Calculated properties

reaction Ni(dmap)2* → Ni(CH3N(CH3)CH2C(CH3)O)(dmap)* + H* on Ni/Si-terminated NiSi(111) precovered with 3.9 I per nm², 1.54 nm² cell, dmap: 1-dimethylamino-2-propoxide | optB88-vdW//rev-vdW-DF2 (remark: the same calculation in rev-vdW-DF2 missed its lab check on clean surfaces' barriers; the saddle has no imaginary mode on a rigid slab) | E_TS − E_IS, with the adsorbed reactant as initial state 2.29 eV
rhombohedral perovskite AlLaO3, substitutional molybdenum on the aluminum site (Mo_Al) | r²SCAN | closest molybdenum–oxygen distance, charge state 0 2.03 angstrom | Mo displacement from the ideal lattice site, charge state 0 0.00 angstrom | closest molybdenum–oxygen distance, charge state -1 2.07 angstrom | Mo displacement from the ideal lattice site, charge state -1 0.00 angstrom
H adatom on Ru(0001) with 2.5 MeCp per nm² preadsorbed, surface cell area 1.59 nm² | optB88-vdW//rev-vdW-DF2 (remark: the same calculation in rev-vdW-DF2 missed its lab check on clean surfaces) | E_f [reference species: H2(g)] -0.53 eV
amorphous oxide with a metal composition of In:Ga:Zn = 2:1:3, O atom (bonded to 1 In and 4 Zn; 2.83 Å from the defect) at interstitial H (charge -1; as H on metal; nearest metals Zn at 1.7 Å, Zn at 1.9 Å, Zn at 2.5 Å, Zn at 2.8 Å and Zn at 3.1 Å) | r²SCAN (remark: not checked against measurements; a learned potential made the glass; usually not the lowest form at this charge; includes a lasting rearrangement of the glass; without the cell's charged background, about 0.2 eV higher per unit of positive charge; with the core hole its sign may differ) | O 1s BE shift (initial state only) vs. mean O BE of the defect-free film 0.55 eV | change in the atom's initial-state O 1s binding energy on introducing the defect -0.22 eV
amorphous oxide with a metal composition of In:Ga:Zn = 1:4:1, O atom (bonded to 3 Ga; 3.15 Å from the defect) at an O vacancy (charge +2; the missing O was bonded to 2 In and 1 Ga; nearest metals In at 2.3 Å, Ga at 2.7 Å, In at 2.8 Å, Ga at 3.1 Å and Ga at 3.3 Å) | HSE06 on r2SCAN geometries (remark: such values missed their lab check; a learned potential made the glass) | ¹⁷O quadrupole coupling constant (C_Q) 6.47 MHz
gas-phase abstraction Cu(P(CH3)3)(acac) + H → Cu(CH3C(O)CHC(CH2)O)(P(CH3)3) + H2, acac: acetylacetonate | transition-state theory with Eckart tunneling on PBE0-D3(BJ)//ωB97X-D3(BJ) (remark: not checked against measurements) | log10 rate constant (cm3 molecule-1 s-1, 100 °C, high-P limit) -12.6 | log10 rate constant (cm3 molecule-1 s-1, 200 °C, high-P limit) -12.2 | log10 rate constant (cm3 molecule-1 s-1, 300 °C, high-P limit) -11.9 | log10 rate constant (cm3 molecule-1 s-1, 400 °C, high-P limit) -11.7
gas-phase addition MoO2(C5H7O2)2 + CH3OH → MoO(CH3O)(C5H7O2)2(OH), acac: acetylacetonate | ωB97X-D3(BJ) (ωB97X-V for some structures) | ΔS_r(T = 298 K, P = 1 bar) -161.9 J/(mol K) | zero-point energy difference (products minus reactants) -0.2 kJ/mol
gas-phase conversion of Ti(CH3)(NH2)Cl2 to Ti(CH3)(NH2)2Cl via protonolysis by NH3 with release of HCl | transition-state theory with Eckart tunneling on r2SCAN-D4//ωB97X-D3(BJ) (remark: the same calculation in ωB97M-V missed its lab check on rates) | log10 rate constant (cm3 molecule-1 s-1, 100 °C, high-P limit) -21.5 | log10 rate constant (cm3 molecule-1 s-1, 200 °C, high-P limit) -19.5 | log10 rate constant (cm3 molecule-1 s-1, 300 °C, high-P limit) -18.4 | log10 rate constant (cm3 molecule-1 s-1, 400 °C, high-P limit) -17.6
RuSi [Pm-3m], antimony impurity atoms dissolved, chemical potentials bounded by the elemental phases or spontaneous vacancy formation, competing compounds not considered | RPBE on r2SCAN geometries (remark: the same calculation in r2SCAN missed its lab check) | Q (V_Si mechanism, equilibrium, Ru-rich, from the most stable site) 2.03 eV | Q (V_Si mechanism, equilibrium, Si-rich, from the most stable site) 2.50 eV
B1 MgO, pair made of substitutional aluminum on the magnesium site and substitutional scandium on the magnesium site (Al_Mg–Sc_Mg), charge +1, spin 1/2, about C2v symmetry, nucleus: O with 1 Al at 1.93 Å, 4 Mg at 2.05 to 2.35 Å and 1 Sc at 2.20 Å, 2.2 Å from the atom with the most spin, mean of 2 alike | r2SCAN on HSE06 geometries | electric quadrupole interaction constant eQV_zz/h of O-17 -1.32 MHz | local spin population from Voronoi analysis 0.033 electrons
hydrogen-passivated (2×1) reconstruction of the germanium (001) surface, outside the reaction site, reaction AsCl3(g) → AsCl2* + Cl* (dissociative adsorption) at the two atoms of one dimer (bare Ge and bare Ge), 2.56 nm² surface cell | rev-vdW-DF2//r2SCAN+rVV10 (remark: not checked against measurements) | precursor-state adsorption energy before reaction (negative = bound) -0.56 eV | E_rxn (product vs. separated reactants) -2.08 eV
RhAl/Ga0.67Sc0.33N/RhAl stack in short circuit ((0001)-oriented wurtzite film, Rh-terminated (001) electrodes), 8 cation monolayers (ML), ordered zigzag-chain arrangement of the rarer cation, CsCl-type RhAl lattice-matched to the film by strain, ideal abrupt interfaces, one domain, counting starts at the interface at the tail of P | r2SCAN+rVV10 (remark: not checked against measurements) | cation–anion polar displacement along the film normal in cation plane 1 0.54 angstrom | cation–anion polar displacement along the film normal in cation plane 2 0.57 angstrom | cation–anion polar displacement along the film normal in cation plane 3 0.57 angstrom | cation–anion polar displacement along the film normal in cation plane 4 0.57 angstrom | cation–anion polar displacement along the film normal in cation plane 5 0.57 angstrom | cation–anion polar displacement along the film normal in cation plane 6 0.57 angstrom
isolated slab with 6 metal-atom layers built from bulk P21/c Hf0.5Zr0.5O2 in the (-111) orientation, Hf and Zr in alternate planes, with 2 H2O taken up on each face, doped with 1 La for Hf and 1 interstitial H per 44 Å² cell, dopants in the outermost cation layer at the face with the higher vacuum level before doping | PBEsol on r2SCAN+rVV10 geometries (remark: not checked against measurements) | solution energy relative to hexagonal La2O3, H2O and monoclinic HfO2 -0.632 eV per La
SiO2 on Si0.5Ge0.5(001) strained to Si, Si dangling bond (backed by two Si and one Ge, a model of the Pb1 centre) near the interface, 1.0 Å into the Si0.5Ge0.5 from interface 1, total charge -1, reaction: Si-H + H in a bond of the channel → bare Si + H2 | r2SCAN + transition-state theory with a kT/h prefactor (remark: one path at one site in one model; the bonds that change differ from those named; the products have a lower arrangement; the same calculation in HSE06 missed its lab check) | log10 k_r (s⁻¹, ZPE-corrected, T = 125 °C) 1.1 | log10 k_r (s⁻¹, ZPE-corrected, T = 400 °C) 6.1
single Ni atom adsorbed at an A-type, square-microfaceted step of Rh(111) | transition-state theory on PBEsol (remark: the same calculation in r2SCAN+rVV10 missed its lab check on barriers) | step-down hop rate per path at 25 °C 1200 s⁻¹ | step-down hop rate per path at 100 °C 88000 s⁻¹ | step-down hop rate per path at 250 °C 1.2e+07 s⁻¹ | step-down hop rate per path at 400 °C 1.9e+08 s⁻¹
zinc-blende InAs [F-43m], Nb on In's site, charge +1, 1 unpaired electron, no free-carrier scattering, 1e20 defects/cm³ | r2SCAN + T-matrix and Boltzmann transport (remark: this method missed its lab check on dopants that give free carriers; the defect's scattering is probably a little low; leaves out scattering by the defect's spin or reorientation; the host's gap nearly or wholly closes in this functional; sensitive to a small gap between the defect's levels) | κ_L reduction at 300 K 38 % | extra thermal resistivity at T = 300 K 26 m K/kW
clean Cu2O(111) surface, F atom (bonded to C; one of 6 alike) of intact adsorbed hexafluoroacetylacetone (enol), adsorbed at a surface density of 0.81 × 10¹⁴ per cm² | PBEsol ΔSCF on r2SCAN+rVV10 geometries (remark: not checked against measurements; another termination may be more stable; the surface is metastable, as it has a lower form; includes a rearrangement of the slab; at best metastable, as a reacted form is lower; less sure, as electrons probably drifted into a level that the hole pulls down) | F 1s binding energy shift with respect to F bonded to C in Hhfac vapor, average of 6 like atoms -2.03 eV
α-Al2O3 [R-3c], pair made of substitutional germanium on the aluminum site and substitutional zirconium on the aluminum site (Ge_Al–Zr_Al), charge +1, spin 1/2, about C3 symmetry, nucleus: Zr with 6 O at 2.04 to 2.08 Å, part of the defect, 2.74 Å from the atom with the most spin | DD-PBE0 on HSE06 geometries (remark: this charge is never the stable one; the isotropic part is numerically unsure by about 3 MHz; the isotropic part lacks core polarization) | ⁹¹Zr isotropic hyperfine coupling constant 13.5 MHz
monoclinic HfO2, pair made of substitutional nitrogen on the oxygen site and substitutional tantalum on the hafnium site (N_O–Ta_Hf), charge -1, spin 1/2, on the O site with 4 Hf at a mean 2.20 Å, about C1 symmetry, nucleus: Ta with 6 O at 2.05 to 2.24 Å and 1 N at 2.12 Å, part of the defect and with the most spin | PBEsol on HSE06 geometries (remark: transition-metal guests' couplings missed their lab check; much of the isotropic part may be the PAW potential's error; the PAW potential made test molecules' isotropic parts too large; the orbital term is left out, and may be large; the isotropic part lacks core polarization) | ¹⁸¹Ta isotropic hyperfine constant a -249 MHz
the reaction Si3H8* → SiH3SiHSiH3* + H* on Co/Si-terminated CoSi(100) precovered with 4.3 PF3 per nm², 1.17 nm² cell | harmonic transition-state theory on RPBE//rev-vdW-DF2 (remark: an adsorbate has partly split; further bonds break past the saddle) | log10 of the reverse reaction rate per site in s⁻¹ at unit coverages and 300 °C 7.3
F-terminated Si(111) with one F per top-layer Si atom, etch step (*Si)3Si• + PF5(g) → (*Si)3SiF + PF4(g) (the dangling bond taking F from PF5), 1.15 nm² surface cell | HSE06-D3(BJ)//r2SCAN+rVV10 (remark: not checked against measurements; a structure isn't fully relaxed) | adsorption energy of the unreacted molecule (negative = exothermic) -0.24 eV | ΔE_r from isolated reactants to desorbed products -0.05 eV | energy of reaction from the isolated reactants to the adsorbed products, without desorption -0.23 eV
TiN [Fm-3m], ordered alloy with Cu on 1 of 8 Ti sites, neutral Ti7CuN8 cell of symmetry R3m, in tension along [100], other stresses relaxed | r²SCAN (remark: the cell distorts with no load, and only one orientation of that was followed) | Cu-N bond length (most elongated bond of this type) under a tensile strain of 8.8% 2.939 angstrom | Cu-N bond length (most elongated bond of this type) under a tensile strain of 9.4% 2.968 angstrom | Cu-N bond length (most elongated bond of this type) under a tensile strain of 10% 2.987 angstrom
α-quartz GeO2 [P3_121], substitutional lithium on the germanium site (Li_Ge) | r²SCAN | net atomic charge of Li from Bader analysis, defect charge state +3 0.91 e | net atomic charge of Li from Bader analysis, defect charge state +2 0.91 e | net atomic charge of Li from Bader analysis, defect charge state +1 0.93 e | net atomic charge of Li from Bader analysis, defect charge state 0 0.91 e | net atomic charge of Li from Bader analysis, defect charge state -1 0.91 e | net atomic charge of Li from Bader analysis, defect charge state -2 0.89 e
ZB InP, pair made of substitutional silicon on the indium site and a hydrogen interstitial (Si_In–H_i), charge 0, C3v symmetry, local vibrational mode: the 4th highest of 7, mostly of atoms other than the defect's H and Si | r²SCAN (remark: may lie within the host's longitudinal optical band) | squared amplitude of the normalized mass-weighted eigenvector on a P atom 2.31 Å from the defect Si, largest of 3 such values 0.25 | squared amplitude of the normalized mass-weighted eigenvector on a P atom 2.31 Å from the defect Si, 2nd largest of 3 such values 0.24 | fraction of the mode's kinetic energy on a P atom 2.31 Å from the defect's Si atom (3rd largest fraction among 3 such atoms) 0.23 | kinetic energy distribution (KED) fraction for the Si atom in the defect 0.03